compound  system  theory  remark  relative energy with respect to the ferroelectric Pca2_1 phase [meV per formula unit]
La/P co-doped tetragonal Hf0.5Zr0.5O2 (P42/nmc) with 3.12% La and 3.12% P on the cation sites  fully relaxed, single Hf15Zr15LaPO64 SQS  PBEsol  the same calculation in r2SCAN+rVV10 missed its lab check  -24.8
Hf0.5Zr0.5O2 + 6.25 at.% Sr + 12.5 at.% Nb (cation basis), orthorhombic Pbca, antipolar  fully relaxed, single Hf13Zr13Nb4Sr2O64 SQS  r²SCAN+rVV10  not checked against measurements  -16.5
non-polar orthorhombic (Pbcn) ZrO2 with S on 3.12% of the anion sites  stress-free, Zr32O62S2 cell  r²SCAN  not checked against measurements  41.7
antipolar orthorhombic (Pbca) Hf0.5Zr0.5O2 with C on 3.12% of the anion sites and compensating vacancies on 3.12% of the O sites  stress-free, one quasi-random Hf16Zr16C2O60 cell  HSE06 on r²SCAN+rVV10 geometries  not checked against measurements  -4.1
m-ZrO2 in P21/c co-substituted on the anion sublattice by N (1.56%) and Cl (1.56%)  supercell of Zr32O62NCl, σij = 0 for all components  r²SCAN+rVV10  not checked against measurements  -38.9
Pbcn-phase Hf0.5Zr0.5O2 supercell with substitutional doping of 6.25 La per 100 cations and 3.12 Cl per 100 anions  fully relaxed, single Hf15Zr15La2O62Cl2 SQS  HSE06 on r²SCAN+rVV10 geometries  not checked against measurements  -13.0
ZrO2 + 6.25 at.% Sc + 6.25 at.% V (cation basis), orthorhombic Pbca, antipolar  fully relaxed, single Zr28Sc2V2O64 SQS  HSE06 on r²SCAN+rVV10 geometries  not checked against measurements  25.0
P21/c monoclinic phase of Hf0.25Zr0.75O2 with Sr dopants at 6.25% of cation sites and charge-neutralizing O vacancies at 3.12% of sites  fully relaxed, single Zr23Hf7Sr2O62 SQS  LDA  not checked against measurements  -18.2